{"compound": "AlC2SiTi4", "space_group": "P-6m2, #187", "method": "HISS+SOC", "electronic DOS in a window of about ±0.2 eV centered on the Fermi energy [states/eV per atom]": 0.287}
{"compound": "CrRh4", "space_group": "I4/m, #87", "system": "+1% uniaxial strain along [100]", "method": "DFT (PBEsol)", "electronic DOS in a window of about ±0.2 eV centered on the Fermi energy [states/eV per atom]": 1.135, "spin polarization around the Fermi energy [%]": 10.18, "largest atomic spin magnetic moment [μ_B]": 1.579, "energy difference ΔE with respect to the unstrained lattice [meV per atom]": 1.371, "uniaxial stress (tension positive) [GPa]": 3.317}
{"compound": "NPt6Zn2", "space_group": "Fm-3m, #225", "system": "on the lattice of Ni6Zn2N", "method": "r2SCAN+rVV10", "electronic DOS in a window of about ±0.2 eV centered on the Fermi energy [states/eV per atom]": 0.440}
{"compound": "Co3Fe2Mn", "space_group": "P4/mmm, #123", "system": "+1.2% biaxial strain in the (110) plane", "method": "HISS", "electronic DOS in a window of about ±0.2 eV centered on the Fermi energy [states/eV per atom]": 0.220, "spin polarization around the Fermi energy [%]": -15.25, "largest atomic spin magnetic moment [μ_B]": 3.920, "energy difference ΔE with respect to the unstrained lattice [meV per atom]": 2.781, "average in-plane normal stress (+ tensile, − compressive) [GPa]": 3.172}
{"compound": "HfSi2Ta2Zr", "space_group": "I4mm, #107", "method": "DFT (PBEsol)", "electronic DOS in a window of about ±0.2 eV centered on the Fermi energy [states/eV per atom]": 0.461, "polycrystalline shear modulus in the Voigt-Reuss-Hill approximation [GPa]": 67.37, "modulus of elasticity (Hill average) [GPa]": 178.4, "elastic stiffness constant C11 [GPa]": 214.7, "elastic stiffness constant C12 [GPa]": 192.7, "elastic stiffness constant C13 [GPa]": 88.59}
{"compound": "CaPt3Sc2", "space_group": "P4/mmm, #123", "method": "SOGGA", "electronic DOS in a window of about ±0.2 eV centered on the Fermi energy [states/eV per atom]": 0.539}
{"compound": "CrB-type GeY", "system": "-0.8% biaxial strain in the (001) plane", "method": "r2SCAN meta-GGA", "electronic DOS in a window of about ±0.2 eV centered on the Fermi energy [states/eV per atom]": 0.467, "mean carrier speed at the Fermi energy [10⁵ m/s]": 4.876, "energy difference ΔE with respect to the unstrained lattice [meV per atom]": 1.657, "average in-plane normal stress (+ tensile, − compressive) [GPa]": -1.520}
{"compound": "BaSi2Zn2", "space_group": "I4/mmm, #139", "method": "TM", "electronic DOS in a window of about ±0.2 eV centered on the Fermi energy [states/eV per atom]": 0.176}
{"compound": "MgRh3V2", "space_group": "P4/mmm, #123", "method": "OFR2", "electronic DOS in a window of about ±0.2 eV centered on the Fermi energy [states/eV per atom]": 0.856, "spin polarization around the Fermi energy [%]": 17.96, "largest atomic spin magnetic moment [μ_B]": 0.745}
{"compound": "NbPt", "space_group": "P4/mmm, #123", "method": "DFT (PBEsol)", "electronic DOS in a window of about ±0.2 eV centered on the Fermi energy [states/eV per atom]": 0.578, "mean carrier speed at the Fermi energy [10⁵ m/s]": 6.292, "polycrystalline shear modulus in the Voigt-Reuss-Hill approximation [GPa]": 127.6, "modulus of elasticity (Hill average) [GPa]": 328.4, "elastic stiffness constant C11 [GPa]": 470.9, "elastic stiffness constant C12 [GPa]": 95.98}
{"compound": "CuHfMoTi", "space_group": "P4mm, #99", "system": "on the lattice of HfTiMoPd", "method": "TM", "electronic DOS in a window of about ±0.2 eV centered on the Fermi energy [states/eV per atom]": 0.962, "mean carrier speed at the Fermi energy [10⁵ m/s]": 3.424}
{"compound": "A15 AuV3", "system": "+2.4% biaxial strain in the (001) plane, other dimensions held", "method": "DFT (PBEsol)", "remark": "doubtful: the average over energy may be far from the value at the Fermi level itself, and can even change the other way", "electronic DOS in a window of about ±0.2 eV centered on the Fermi energy [states/eV per atom]": 1.820}